BaSrHfSnO6 in P42/mmc; PBEsol; conduction-band effective mass: 0.35 mₑ
trigonal beryllium magnesium oxide (BeMgO₂) in P3m1; PBEsol; conduction-band effective mass: 0.53 mₑ
rhombohedral magnesium cadmium zinc oxide (Mg₂CdZn₂O₅) in R3m; LDA; conduction-band effective mass: 0.17 mₑ
Sr2SnZrO6 in P4/mmm; PBE+U; conduction-band effective mass: 0.32 mₑ
Sn4S5Se3 in R3m; LDA; conduction-band effective mass: 0.31 mₑ
monoclinic Al₄Sb₃Bi in Cm, on the lattice of Ga4Sb3Bi; PBEsol; conduction-band effective mass: 0.18 mₑ
orthorhombic barium lead hafnium oxide (BaPbHf₂O₆) in Pmm2; r2SCAN+rVV10; conduction-band effective mass: 0.88 mₑ
trigonal lead magnesium sulfide (PbMgS₂) in P3m1; r2SCAN; conduction-band effective mass: 0.52 mₑ
monoclinic Hf₂Ge₃O₁₀ in C2/m; LAK; conduction-band effective mass: 0.38 mₑ
monoclinic RbBSe₃ in P2₁/c, +1.6% biaxial strain in the (100) plane; PBEsol; conduction-band effective mass: 0.90 mₑ
In4Al2P5As in Pmm2; r2SCAN; conduction-band effective mass: 0.13 mₑ
tetragonal sodium niobium oxide (Na₃NbO₈) in I-42m; r2SCAN+D3(BJ); conduction-band effective mass: 2.47 mₑ
hexagonal yttrium gallium aluminum oxide (Y₂GaAlO₆) in P-6m2, on the lattice of Sc2GaAlO6; PBEsol; conduction-band effective mass: 0.51 mₑ
tetragonal barium strontium zirconium oxide (BaSrZr₂O₆) in P4/mmm, +4.5% shear strain between [100] and [001]; PBEsol; conduction-band effective mass: 0.49 mₑ
B2 NaF; LDA; conduction-band effective mass: 0.52 mₑ
Ta3NbO10 in Pm, +3.6% biaxial strain in the (001) plane; PBE (remark: doubtful); conduction-band effective mass: 1.18 mₑ
ScSnGeSbSe5 in P3m1, -1% biaxial strain in the (0001) plane; rVV10; conduction-band effective mass: 0.55 mₑ
trigonal scandium copper gallium oxide (ScCu₂GaO₄) in P-31m; PBEsol; conduction-band effective mass: 0.61 mₑ
cubic sodium cadmium bromide (Na₆CdBr₈) in Fm-3m; PBE+D3; conduction-band effective mass: 0.43 mₑ
monoclinic Al₆Sb₅As in Pm, +3% uniaxial strain along [100]; r2SCAN; conduction-band effective mass: 0.16 mₑ
gray selenium (Se), +6.75% shear strain between [1-100] and [0001]; r2SCAN+D3(BJ) (remark: doubtful: it relaxed to a cell whose proportions differ from the given one's by over 8%); conduction-band effective mass: 0.22 mₑ
monoclinic Hf₂ZrSiO₈ in P2, on the lattice of Hf2ZrTiO8; PBE; conduction-band effective mass: 1.06 mₑ
Ca3ZrSn2O9 in Cmmm; r2SCAN; conduction-band effective mass: 0.33 mₑ
tetragonal Cs₂Sn₂Cl₃Br₃ in P-4m2; PBE+D3; conduction-band effective mass: 0.15 mₑ
tetragonal barium tin bromide (BaSnBr₄) in P4/nmm, on the lattice of PbSnBr4; LDA; conduction-band effective mass: 0.55 mₑ
HfWO5 in I4mm; r2SCAN; conduction-band effective mass: 0.48 mₑ
W3MoS8 in Imm2; vdW-DF-cx (remark: doubtful); conduction-band effective mass: 0.55 mₑ
monoclinic Na₅Sb₅P₆H₂ in Cm; PBEsol+D3(BJ); conduction-band effective mass: 0.45 mₑ
α-cristobalite SiO₂ in P4₁2₁2; r2SCAN; conduction-band effective mass: 0.54 mₑ; vs expt.: SiO2 (amorphous): electron mass = 0.5 m_e (film, tunnelling effective mass, thermally grown thin oxide, Fowler-Nordheim tunnelling)
tetragonal lead tin oxide (PbSnO₂) in P4mm; LDA; conduction-band effective mass: 0.25 mₑ
monoclinic hafnium titanium oxide (HfTi₃O₈) in Cm, -2.4% biaxial strain in the (001) plane; WC (remark: doubtful); conduction-band effective mass: 2.13 mₑ
trigonal Mg₃H₄O₅ in P-3m1, +1% uniaxial strain along [1-100]; PBEsol+D3; conduction-band effective mass: 0.42 mₑ